In-Ga-Zn oxide (amorphous, 2:1:3 metal atomic ratio), Ga atom (bonded to 4 O at 1.84 to 1.90 Å), melt-quench model no. 5, without defects by r2SCAN with semicore states (remark: such values missed their lab check; a learned potential made the glass) => ⁷¹Ga QCC (C_Q) -13.7 MHz
In-Ga-Zn oxide (amorphous, 2:3:1 metal atomic ratio), Ga atom (bonded to 4 O; 3.87 Å from the defect) at an O vacancy holding two H (charge 0; as two H on metals; the missing O was bonded to 1 In and 2 Ga; nearest metals In at 1.9 Å, Ga at 2.0 Å, Ga at 2.5 Å, Ga at 3.2 Å and Ga at 3.6 Å) by r²SCAN (remark: such values missed their lab check; a learned potential made the glass; includes a lasting rearrangement of the glass) => ⁷¹Ga QCC (C_Q) 11.0 MHz, asymmetry parameter of the nuclear quadrupole interaction 0.76
amorphous In-Ga oxide (In:Ga = 2:1), Ga atom (bonded to 5 O; 2.91 Å from the defect) at interstitial H (charge -1; as H on metal; nearest metals Ga at 1.8 Å, In at 1.9 Å, Ga at 2.5 Å, Ga at 2.9 Å and Ga at 3.1 Å) by r²SCAN (remark: such values missed their lab check; a learned potential made the glass; usually not the lowest form at this charge) => ⁷¹Ga QCC (C_Q) -12.2 MHz, asymmetry parameter of the nuclear quadrupole interaction 0.52
Ga-Zn-O in the amorphous phase (Ga:Zn at. ratio 2:1), Ga atom (bonded to 5 O at 1.88 to 2.21 Å), melt-quench model no. 4, without defects by LAK on r2SCAN geometries (remark: such values missed their lab check; a learned potential made the glass) => ⁷¹Ga QCC (C_Q) -12.6 MHz
Ga2O3 in the amorphous state, Ga atom (bonded to 5 O; 3.23 Å from the defect) at an O vacancy (charge +2; the missing O was bonded to 3 Ga; nearest metals Ga at 2.1 Å, Ga at 2.1 Å, Ga at 2.2 Å, Ga at 3.1 Å and Ga at 3.1 Å) by r²SCAN (remark: such values missed their lab check; a learned potential made the glass) => ⁷¹Ga QCC (C_Q) 14.9 MHz, asymmetry parameter of the nuclear quadrupole interaction 0.20
In-Ga-O in the amorphous phase (In:Ga at. ratio 1:1), Ga atom (bonded to 4 O; 3.71 Å from the defect) at an O vacancy holding two H (charge +2; as one H on metal and a hydroxyl; the missing O was bonded to 2 In and 1 Ga; nearest metals Ga at 1.8 Å, In at 2.3 Å, In at 2.9 Å, In at 3.7 Å and Ga at 3.7 Å) by LAK on r2SCAN geometries (remark: such values missed their lab check; a learned potential made the glass; the sign means little, as η is near 1) => ⁷¹Ga QCC (C_Q) 17.9 MHz
Ga-Zn-O in the amorphous phase (Ga:Zn at. ratio 1:2), Ga atom (bonded to 6 O; 3.75 Å from the defect) at an O vacancy holding two H (charge +2; as one H on metal and a hydroxyl; the missing O was bonded to 2 Ga and 1 Zn; nearest metals Ga at 1.9 Å, Ga at 1.9 Å, Ga at 2.9 Å, Zn at 3.0 Å and Zn at 3.3 Å) by HSE06 on r2SCAN geometries (remark: such values missed their lab check; a learned potential made the glass) => ⁷¹Ga QCC (C_Q) -28.1 MHz
amorphous In-Ga-Zn oxide (In:Ga:Zn = 1:2:1), Ga atom (bonded to 5 O; 3.65 Å from the defect) at an O vacancy holding one H (charge -1; as H on metal; the missing O was bonded to 1 In and 2 Ga; nearest metals Ga at 1.9 Å, In at 2.0 Å, Ga at 2.5 Å, Zn at 2.7 Å and In at 3.1 Å) by r²SCAN (remark: such values missed their lab check; a learned potential made the glass; metals trap two of the electrons, and in HSE06 such forms are almost never as stable as charge +1; includes a lasting rearrangement of the glass) => ⁷¹Ga QCC (C_Q) -9.1 MHz, asymmetry parameter of the nuclear quadrupole interaction 0.32